Calculated properties

According to r²SCAN+rVV10, N1 Si1 Zr3 in Cmcm, No. 63 has an enthalpy of formation of -1.34 eV/atom.
At the DFT-r2SCAN level, β-V2N(10-10) shows a γ_surf of 3.02 J/m2.
At the r²SCAN, against HSE06's band edges level, a Ru dopant on a Si site in B3 Si1 in Imma, No. 74 shows an EC − ED of 1.76 eV, an acceptor charge transition level referenced to the VBM of 2.14 eV and a deepest defect level measured from the nearest band edge of 0.42 eV.
According to r²SCAN+rVV10, Ir1 Ta1 Te4(001) in Pmn21, No. 31 has a γ_surf of 0.19 J/m2.
According to DFT-r2SCAN, Hf2TiN3 in P63mc has a ρ_calc of 11.31 g/cm^3, an E_hull (compound itself excluded from the hull) of 48 meV atom⁻¹, a cohesive energy of 7.17 eV/atom and an electronic density of states at the Fermi level N(EF) of 0.38 per eV per atom.
According to r²SCAN+rVV10, Cd11 Ta1 Te16 Zn4 in Cm, No. 8 has a ρ_calc of 5.89 g/cm^3, an E_hull (compound itself excluded from the hull) of 102 meV atom⁻¹ and a cohesive energy of 2.59 eV/atom.
At the r²SCAN+rVV10 level, Ag2CdSnS4 in Pm shows a crystal elongation from the Wulff construction of 1.08, a flatness of the equilibrium crystal habit of 1.21, a Wulff area fraction of the main facet family of 15 %, an average surface energy of the equilibrium crystal shape of 0.464 J/m2, a formation energy of a 5 nm nanoparticle of -0.282 eV/atom and an equilibrium morphology sphericity of 0.94.
According to r²SCAN+rVV10, the (10-1) surface of Ni2MnTe3 in P21/m has a γ_surf of 0.22 J/m2.
At the DFT-r2SCAN level, Heusler Ru2FeSn(110) shows a γ_surf of 2.02 J/m2.
At the r²SCAN+rVV10 level, the (0001) surface of Co2AsTe2 in P63/mmc (no spin) shows an E_vac − EF of 4.88 eV.
According to RPBE, FeB-type TiSi(210) in Pnma, No. 62 (remark: on (210), next to Si and Ti) has a RPBE activation energy for H2 dissociation from the gas phase of 0.51 eV, a DFT-RPBE H2 dissociation barrier relative to the adsorbed molecule of 0.68 eV, a RPBE energy of the H2 dissociation transition state relative to the gas-phase molecule and clean surface of 0.51 eV and a RPBE energy of H2 fragments coadsorbed on neighboring sites of 0.12 eV.
At the DFT-r2SCAN level, Hf5 Sn3 in P63/mcm, No. 193 shows a bulk modulus B of 121 GPa.
According to r²SCAN+rVV10, Al1 Cu2 Ga1 O4 in P-3m1, No. 164 has a shear modulus of 76 GPa and a Young's modulus E of 201 GPa.
According to DFT-r2SCAN, Si3 Y5 in P63/mcm, No. 193 has a crystal elongation from the Wulff construction of 1, a flatness of the equilibrium crystal habit of 1.25, a Wulff area fraction of the main facet family of 25 %, an average surface energy of the equilibrium crystal shape of 1.31 J/m2, a formation energy of a 5 nm nanoparticle of -0.534 eV/atom and an equilibrium morphology sphericity of 0.97.
At the B3LYP level, Hg7 Mg8 O16 Sn1 in C2/m, No. 12 shows a calculated bandgap of 1.03 eV.
According to r²SCAN+rVV10, the (0001) surface of Sc2Co3Al in R-3m has an E_vac − EF of 3.41 eV.